compound & space group & method & resistivity times mean free path along worst axis [×10⁻¹⁶ Ω m²] \\
\hline
tetragonal CoSc$_2$ & #140 & r²SCAN & 46.5 \\